DFT results

When tetragonal Mo<sub>2</sub>ReB<sub>2</sub> in P4/mbm is calculated with r²SCAN, the volume per atom is 11.2 Å^3/atom.
We ran r²SCAN on tetragonal MgIn<sub>2</sub> in P4/mmm and found that its volume per atom is 23.7 Å^3/atom.
When Sc3GaBr3 in Pm-3m is calculated with r²SCAN+rVV10, the volume per atom is 23.2 Å^3/atom.
When trigonal GeSb<sub>2</sub>O<sub>6</sub> in P312 is calculated with r²SCAN+rVV10, the volume per atom is 12.2 Å^3/atom.
When tetragonal Pt<sub>2</sub>H in P-4m2 is calculated with r²SCAN+rVV10, the volume per atom is 11.4 Å^3/atom.
When rhombohedral Na<sub>2</sub>Ca<sub>3</sub>I<sub>8</sub> in R-3m is calculated with r²SCAN, the volume per atom is 41.9 Å^3/atom.
When tetragonal IrPt<sub>2</sub>Be<sub>2</sub>Zn in P4/mmm is calculated with GGA-PBEsol, the volume per atom is 11.9 Å^3/atom.
When rhombohedral LiSnBr<sub>3</sub> in R3c is calculated with r²SCAN, the volume per atom is 30.3 Å^3/atom.
We ran r²SCAN+D4 on BiSeCl in Pnma and found that its volume per atom is 31.1 Å^3/atom.
When Li4MgSeS2 in R-3m is calculated with HSE, the volume per atom is 16.4 Å^3/atom.
When trigonal KGeAs in P3m1 is calculated with r²SCAN+rVV10, the volume per atom is 26.8 Å^3/atom.
We ran r²SCAN on orthorhombic Li<sub>4</sub>Ba<sub>3</sub>Sb<sub>4</sub> in Immm and found that its volume per atom is 29.1 Å^3/atom.